First-principles data

clean W(110) surface after uptake of 1.2 S atoms/nm², reaction 1/2 S2(g) → S(surface), 0.85 nm² slab cell by r2SCAN+rVV10 (remark: this method missed its lab check) -> ΔEr averaged over coverage from 0 to this value -4.09 eV